First-principles data

MnSiP in Aea2, orthorhombic
functional: r2SCAN meta-GGA
remark: without LO-TO splitting
highest optical phonon frequency at Γ: 485 cm⁻¹